First-principles data

| Compound | Symmetry | Functional | Result |
|---|---|---|---|
| Cu2AgMg3 | P-3m1 | r2SCAN | crystal density 5.270 g/cm³; avg. NN distance rNN 2.728 Å; a 4.501 Å; c 5.530 Å; ⟨d⟩ from the Ag site to its 8 NNs 2.776 Å |
| Ca2AsF | Pmmn | r2SCAN | crystal density 3.244 g/cm³; avg. NN distance rNN 2.655 Å; a 3.975 Å; b 4.331 Å; c 10.35 Å; average distance d_avg from As to the 7 nearest atoms 3.001 Å |
| K2ZnCdSTe2 | Cm | r2SCAN | crystal density 4.067 g/cm³; avg. NN distance rNN 2.696 Å; a 14.30 Å; b 4.438 Å; c 8.237 Å; lattice angle β of the conventional cell 122.0 degrees |
| Al8AuPt3 | Pm-3m | r2SCAN | crystal density 7.936 g/cm³; avg. NN distance rNN 2.559 Å; a 5.933 Å; average distance d_avg from Au to the 8 nearest atoms 2.617 Å; average distance d_avg from Pt to the 8 nearest atoms 2.553 Å |